{"compound": "monoclinic C₄O₂S₄", "space_group": "P2₁/c", "method": "LDA", "remark": "doubtful: it includes the strain energy of another functional's geometry", "ΔHf [eV per atom]": -0.22}
{"compound": "orthorhombic HfZrLiCuSn₄", "space_group": "Pmm2", "method": "rSCAN", "remark": "doubtful: it includes the strain energy of another functional's geometry", "ΔHf [eV per atom]": -0.31}
{"compound": "tetragonal Ag₈Cd", "space_group": "I4/mmm", "method": "r2SCAN", "ΔHf [eV per atom]": -0.02}
{"compound": "monoclinic BeCd₃Zn₆S₁₀", "space_group": "Pm", "method": "OFR2", "remark": "doubtful: it includes the strain energy of another functional's geometry", "ΔHf [eV per atom]": -0.84}